Compound	Space group	Method	Mixing energy relative to Mo and Ta in the Im-3m structure [meV atom⁻¹]	Isotropic Poisson ratio (VRH)	Longitudinal wave velocity of the polycrystalline aggregate [km/s]	Transverse acoustic velocity vT in polycrystalline form [km/s]	Debye temperature from elastic constants [K]
cubic Ta3Mo5	Im-3m	EAM (force field)	-85.55	0.318	5.317	2.745	360.2